Calculated properties

| crystal | symmetry | case | theory | remark | result |
|---|---|---|---|---|---|
| TaWGe4 | Cmmm | - | DFT-PBE | - | density of states within about 0.2 eV of the Fermi level 0.297 states/eV per atom |
| ordered Ta0.25Nb0.75N | R-3m | external pressure of 4.5 GPa | DFT-r2SCAN | - | density of states within about 0.2 eV of the Fermi level 0.429 states/eV per atom |
| SnSSe | P63mc | external pressure of 1 GPa | r2SCAN+rVV10 | - | density of states within about 0.2 eV of the Fermi level 0.286 states/eV per atom |
| WC-type VC | - | - | PBE+rVV10L | - | density of states within about 0.2 eV of the Fermi level 0.681 states/eV per atom; mean Fermi velocity 2.783 10⁵ m/s; spin polarisation near the Fermi level -10.25 %; largest spin moment on one atom 0.605 μB |
| AsTaTe4 | Cmmm | - | DFT-PBE | - | density of states within about 0.2 eV of the Fermi level 0.405 states/eV per atom |
| AgNiF4 | Cmmm | - | DFT-r2SCAN | doubtful | density of states within about 0.2 eV of the Fermi level 0.346 states/eV per atom; spin polarisation near the Fermi level 91.14 % |
| CaMnPb intermetallic | P4/nmm | - | WC | not the ground state | density of states within about 0.2 eV of the Fermi level 0.827 states/eV per atom; spin polarisation near the Fermi level -32.30 %; largest spin moment on one atom 3.503 μB |
| Cu2AsBr | P3m1 | -1.5% uniaxial strain along [11-20] | DFT-r2SCAN | - | density of states within about 0.2 eV of the Fermi level 0.294 states/eV per atom; mean Fermi velocity 5.831 10⁵ m/s |
| HfBrCl | P4/nmm | - | TPSS | - | density of states within about 0.2 eV of the Fermi level 1.223 states/eV per atom |
| HfW2Si6 | C222 | - | optB86b-vdW | doubtful: the average over energy may be far from the value at the Fermi level itself, and can even change the other way | density of states within about 0.2 eV of the Fermi level 0.249 states/eV per atom |
| B2 ZrCu | - | - | DFT-PBEsol | - | density of states within about 0.2 eV of the Fermi level 1.360 states/eV per atom; mean Fermi velocity 2.983 10⁵ m/s; energy relative to the Cm structure 31.83 meV/atom |
| CSi3 | C2 | - | DFT-PBE | - | density of states within about 0.2 eV of the Fermi level 0.259 states/eV per atom |
| cubic Laves phase Mn2Zr | - | antiferromagnetic order between adjacent (001) planes | DFT-PBE | - | density of states within about 0.2 eV of the Fermi level 1.087 states/eV per atom; largest spin moment on one atom 1.407 μB; energy relative to the ferromagnetic start 7.23 meV per Mn atom |
| Co8BN | P-42m | - | DFT-PBEsol | - | density of states within about 0.2 eV of the Fermi level 1.030 states/eV per atom; spin polarisation near the Fermi level -55.11 %; largest spin moment on one atom 1.212 μB |
| Pd2Zn3 intermetallic | P4/mmm | - | DFT-PBE | - | density of states within about 0.2 eV of the Fermi level 0.233 states/eV per atom |
| ordered Ta0.25Nb0.75As0.5P0.5 | Pmm2 | under biaxial strain of -3.6% in the (001) plane, other dimensions fixed | DFT-r2SCAN | doubtful | density of states within about 0.2 eV of the Fermi level 0.108 states/eV per atom |